[r²SCAN+rVV10] short-circuited TaN(111)/Pca2_1-Hf0.5Zr0.5O2(001)/TaN(111) heterostructure with each electrode terminated by its Ta plane, 8 cation planes thick, ordered alloy, rock-salt TaN strained to fit the film, abrupt single-domain model, polarization counted from cubic fluorite, with 1/2 H added for each outermost cation at its top interface, polarized away from the top interface, planes counted from the interface that the polarization points away from (remark: not checked against measurements): layer-projected DOS at the Fermi energy, cation layer 7 = 0.0078 per eV per cation, layer-projected DOS at the Fermi energy, cation layer 8 = 0.18 per eV per cation
[r²SCAN+rVV10] a shorted capacitor of tetragonal (P4mm) PbTiO3 (001) between RuO2-ended SrRuO3(001) electrodes, 17 cation planes thick, ending in PbO, cubic perovskite SrRuO3 strained to fit the film, abrupt single-domain model, with La in place of all the outermost cations at its top interface, polarized away from the top interface, planes counted from the interface that the polarization points away from (remark: not checked against measurements): layer-projected DOS at the Fermi energy, cation layer 7 = 3.6e-07 per eV per cation, layer-projected DOS at the Fermi energy, cation layer 8 = 5e-07 per eV per cation, layer-projected DOS at the Fermi energy, cation layer 9 = 7.3e-07 per eV per cation, layer-projected DOS at the Fermi energy, cation layer 10 = 6.5e-06 per eV per cation, layer-projected DOS at the Fermi energy, cation layer 11 = 6.5e-06 per eV per cation, layer-projected DOS at the Fermi energy, cation layer 12 = 0.00024 per eV per cation
[r²SCAN+rVV10] a shorted capacitor of wurtzite Al0.67Sc0.33N (0001) between Ti-ended TiN(111) electrodes, 8 cation planes thick, ordered alloy with zigzag chains of the rarer cation, rock-salt TiN strained to fit the film, abrupt single-domain model, polarized from bottom to top, with one added H atom in the layer of cation plane 7 from the bottom, one per 55 Å², neutral cell, planes counted from the interface that the polarization points away from (remark: not checked against measurements; the electrode is strained by up to 5.6%): layer-projected DOS at the Fermi energy, cation layer 7 = 0.0036 per eV per cation, layer-projected DOS at the Fermi energy, cation layer 8 = 0.014 per eV per cation
[r²SCAN+rVV10] short-circuited V(001)/BaTiO3(001)/V(001) capacitor with a tetragonal P4mm film, 17 cation planes thick, ending in BaO, bcc V strained to fit the film, started as one domain, polarity named as it started, planes counted from the interface that the polarization points away from (remark: not checked against measurements; the electrode is strained by up to 5.9%; the film split into two opposed domains, so its polarization and field are only means): layer-projected DOS at the Fermi energy, cation layer 7 = 0.010 per eV per cation, layer-projected DOS at the Fermi energy, cation layer 8 = 0.94 per eV per cation, layer-projected DOS at the Fermi energy, cation layer 9 = 0.014 per eV per cation, layer-projected DOS at the Fermi energy, cation layer 10 = 1.2 per eV per cation, layer-projected DOS at the Fermi energy, cation layer 11 = 0.015 per eV per cation, layer-projected DOS at the Fermi energy, cation layer 12 = 0.98 per eV per cation
[r²SCAN+rVV10] shorted capacitor of tetragonal (P4mm) PbZr0.5Ti0.5O3 (001) between Ru(0001) electrodes, 11 cation planes thick, ending in (Zr,Ti)O2, ordered alloy, hcp Ru strained to fit the film, abrupt single-domain model, planes counted from the interface that the polarization points away from (remark: not checked against measurements): layer-projected DOS at the Fermi energy, cation layer 7 = 0.00021 per eV per cation, layer-projected DOS at the Fermi energy, cation layer 8 = 0.00032 per eV per cation, layer-projected DOS at the Fermi energy, cation layer 9 = 0.0058 per eV per cation, layer-projected DOS at the Fermi energy, cation layer 10 = 0.014 per eV per cation, layer-projected DOS at the Fermi energy, cation layer 11 = 0.21 per eV per cation
[r²SCAN+rVV10] wurtzite AlN(0001) capacitor with short-circuited W(110) electrodes, 8 cation planes thick, bcc W strained to fit the film, abrupt single-domain model, polarized from bottom to top, with one N vacancy in the outermost layer at the bottom interface, one per 42 Å², neutral cell, planes counted from the interface that the polarization points away from (remark: not checked against measurements): layer-projected DOS at the Fermi energy, cation layer 7 = 0.0041 per eV per cation, layer-projected DOS at the Fermi energy, cation layer 8 = 0.023 per eV per cation
[r²SCAN+rVV10] short-circuited Pd(001)/PbZr0.5Ti0.5O3(001)/Pd(001) capacitor with a tetragonal P4mm film, 16 cation planes thick, ending in (Zr,Ti)O2 below and PbO above, ordered alloy, fcc Pd strained to fit the film, single domain, polarized toward the top interface, planes counted from the interface that the polarization points away from (remark: not checked against measurements): layer-projected DOS at the Fermi energy, cation layer 7 = 8.3e-07 per eV per cation, layer-projected DOS at the Fermi energy, cation layer 8 = 2.2e-06 per eV per cation, layer-projected DOS at the Fermi energy, cation layer 9 = 2.4e-06 per eV per cation, layer-projected DOS at the Fermi energy, cation layer 10 = 2.6e-05 per eV per cation, layer-projected DOS at the Fermi energy, cation layer 11 = 5e-05 per eV per cation, layer-projected DOS at the Fermi energy, cation layer 12 = 0.00035 per eV per cation
[r²SCAN+rVV10] IrAl(001)/KNbO3(001)/IrAl(001) capacitor (P4mm film, Ir-terminated electrodes) under short-circuit boundary conditions, 16 cation planes thick, ending in NbO2 below and KO above, CsCl-type IrAl strained to fit the film, abrupt single-domain model, polarized toward the top interface, reached by spontaneous reversal from the opposite polarity, planes counted from the interface that the polarization points away from (remark: not checked against measurements; the electrode is strained by up to 6.1%): layer-projected DOS at the Fermi energy, cation layer 7 = 0.0012 per eV per cation, layer-projected DOS at the Fermi energy, cation layer 8 = 4.1e-05 per eV per cation, layer-projected DOS at the Fermi energy, cation layer 9 = 0.0033 per eV per cation, layer-projected DOS at the Fermi energy, cation layer 10 = 0.00013 per eV per cation, layer-projected DOS at the Fermi energy, cation layer 11 = 0.013 per eV per cation, layer-projected DOS at the Fermi energy, cation layer 12 = 0.00043 per eV per cation
[r²SCAN+rVV10] a shorted capacitor of wurtzite Al0.67Sc0.33N (0001) between Nb(111) electrodes, 8 cation planes thick, ordered alloy with zigzag chains of the rarer cation, bcc Nb strained to fit the film, abrupt single-domain model, planes counted from the interface that the polarization points away from (remark: not checked against measurements; the electrode is strained by up to 5.3%): layer-projected DOS at the Fermi energy, cation layer 7 = 0.0087 per eV per cation, layer-projected DOS at the Fermi energy, cation layer 8 = 0.055 per eV per cation
[r²SCAN+rVV10] short-circuited TiN(111)/Pca2_1-Hf0.5Zr0.5O2(001)/TiN(111) heterostructure with each electrode terminated by its Ti plane, 8 cation planes thick, ordered alloy, rock-salt TiN strained to fit the film, abrupt single-domain model, polarization counted from cubic fluorite, polarized from bottom to top, with one added H atom between cation planes 4 and 5 from the bottom, one per 79 Å², neutral cell, planes counted from the interface that the polarization points away from (remark: not checked against measurements; the film became distorted at an interface): layer-projected DOS at the Fermi energy, cation layer 7 = 0.11 per eV per cation, layer-projected DOS at the Fermi energy, cation layer 8 = 0.36 per eV per cation
[r²SCAN+rVV10] a shorted capacitor of wurtzite GaN (0001) between NbO2-ended SrNbO3(001) electrodes, 8 cation planes thick, cubic perovskite SrNbO3 strained to fit the film, single domain, planes counted from the interface that the polarization points away from (remark: not checked against measurements; an interface reacted): layer-projected DOS at the Fermi energy, cation layer 7 = 0.00083 per eV per cation, layer-projected DOS at the Fermi energy, cation layer 8 = 0.0049 per eV per cation